gaseous Fe(triaz)3, triaz: 1,3-diisopropyltriazenido
functional: PBE0-D3(BJ)
remark: a ground state's spin is unsure
shortest Fe–N bond distance between the central atom and a ligand: 1.932 Å
maximum centre–ligand Fe–N bond distance: 1.952 Å
IAO atomic charge at the Fe center: 1.10 e
QTAIM charge on the central Fe: 1.47 e